Simulation summary

Formula & Symmetry & Case & Functional & Remark & Result \\
\hline
TaMoS$_4$ & P$\bar{6}$m2 & - & PBE+D3(BJ) & - & density of states within about 0.4 eV of the Fermi level 0.327 states/eV per atom; shear modulus (Hill average) 36.91 GPa; Young's modulus (Hill average) 92.18 GPa; elastic constant C11 212.7 GPa; elastic constant C12 61.61 GPa; elastic constant C13 8.89 GPa \\
TaMo$_3$S$_5$Se$_3$ & Pm & sulfur-site chlorine (site 3 of 5), Cl doping level: 10% & PBE+D3(BJ) & doubtful & density of states within about 0.4 eV of the Fermi level 0.150 states/eV per atom \\